Within r²SCAN+rVV10, the reaction O-H* + EtI → O-C2H5* + HI (EtI = iodoethane) on methyl-terminated amorphous SiO2 with residual OH (2.8 Si-CH3 and 1.4 OH per nm²), a model of SiOCH (1.45 nm² surface unit cell) (remark: one patch of a glass that a learned potential made; the slab may have a lower form) is found to have a length of the new C-O bond in the product of 1.43 Å.